{"compound": "hexagonal KNi3Sn5(0001)", "space_group": "P6/mmm", "system": "nonmagnetic calculation", "method": "GGA-PBE", "surface energy [J/m²]": 0.2}
{"compound": "monoclinic AcPt2Sn2(401)", "space_group": "C2/m", "method": "r²SCAN", "surface energy [J/m²]": 0.9}